DFT results

r2SCAN+rVV10 gives La2Se3 (Pnma) a crystal density of 6.11 g/cm3 and an energy above the convex hull of competing phases of -69 meV/atom. Experimentally, La2Se3 (cubic, I-43d) has a density of 6.15 g/cm³ (theoretical density).

r²SCAN gives NiIrP6 (Pn-3) a crystal density of 5.80 g/cm3, an energy above the convex hull of competing phases of 37 meV/atom, a cohesive energy per atom of 4.51 eV atom⁻¹ and a density of states at the Fermi energy of 0.29 per eV per atom.

r2SCAN+rVV10 gives V8GaC4 (C2/m) a crystal density of 6.07 g/cm3, an energy above the convex hull of competing phases of 42 meV/atom, a cohesive energy per atom of 6.19 eV atom⁻¹ and a density of states at the Fermi energy of 0.69 per eV per atom.

r²SCAN predicts that WCoSi (Pnma) has a crystal density of 12.14 g/cm3, an energy above the convex hull of competing phases of 86 meV/atom, a cohesive energy per atom of 6.08 eV atom⁻¹ and a density of states at the Fermi energy of 0.47 per eV per atom.